Computed values

1. AsIn2P (P-4m2): r2SCAN energy relative to the R3m order -1.260 meV/atom
2. GeHf2N4 (Pm): PET-OMat-S+D3(BJ) (machine-learned potential) (remark: without LO-TO splitting) top optical phonon 871 cm-1
3. La4Sb3 (I-43d), -1.6% uniaxial strain along [111]: PET-OMAD-S (machine-learned potential) energy relative to the unstrained cell 1.183 meV/atom, uniaxial stress, positive in tension -0.716 GPa
4. A15 GaMo3 (Pm-3n): LDA density of states within about 0.2 eV of the Fermi level 0.472 states/eV per atom
5. SSeSn2 (P4/mmm): SevenNet-l3i5 (machine-learned potential) volume 26 Å³/atom
6. NbO6Pb2Ti (P4/mmm): r2SCAN density of states within about 0.2 eV of the Fermi level 0.238 states/eV per atom
7. LaCeB6C6 (R3m): rev-vdW-DF2 (remark: doubtful) density of states within about 0.4 eV of the Fermi level 0.488 states/eV per atom
8. ZnCdW2O8 (P2), -1.6% uniaxial strain along [100]: r2SCAN mean electron mass 1.96 m_e